Simulation summary

| Compound | Symmetry | System | Method | Volume per atom [Å^3/atom] |
|---|---|---|---|---|
| TaWS4 | P-6m2 | +1.6% uniaxial strain along [11-20] | optB88-vdW | 19 |